DFT results

Ba₅Sr₂Au₂ (P-3m1), neutral Srᵢ defect, 36-atom supercell by DFT-HSE06 -> calculated gap between the highest occupied and lowest unoccupied levels 0.000 eV
In₃Al₅PAs₇ (Cm), neutral Al_As defect (site 7 of 7), 48-atom supercell by DFT (LDA) (remark: doubtful: the moment doesn't fit the electron count, so bands are partly filled on this k-mesh) -> calculated gap between the highest occupied and lowest unoccupied levels 0.000 eV
RbGaP (C2/m), Te_P defect, 1-in-12 replacement by optB88-vdW -> calculated gap between the highest occupied and lowest unoccupied levels 0.000 eV
In₄GaAl₃Sb₈ (R3m), Pb_In defect (site 1 of 2), 1-in-8 replacement by DFT-r2SCAN -> calculated gap between the highest occupied and lowest unoccupied levels 0.000 eV
InGaAlP3 (Pm), neutral In-on-P antisite (next to 1 Al, 1 Ga and 2 In), 24-atom cell by DFT-HSE06 -> calculated gap between the highest occupied and lowest unoccupied levels 0.000 eV
In4NP3 (R3m), Pb substituting for In (site 6 of 8), 12.5% Pb by vdW-DF2 -> calculated gap between the highest occupied and lowest unoccupied levels 0.000 eV
zinc telluride (F-43m), Rh_Zn defect, 1-in-16 replacement by GW (G₀W₀@r2SCAN) -> calculated gap between the highest occupied and lowest unoccupied levels 0.998 eV
HfPdSi (Pnma), Bi substituting for Si, 1 in 8 by DFT-r2SCAN -> calculated gap between the highest occupied and lowest unoccupied levels 0.000 eV